First-principles data

SiSe (F-43m)
functional: DFT-LDA
electronic DOS in a window of about ±0.2 eV centered on the Fermi energy: 0.433 states/eV per atom
Fermi velocity averaged over the Fermi surface: 6.375 10⁵ m/s
relative total energy (Cmc21 phase taken as zero): 680.4 meV per atom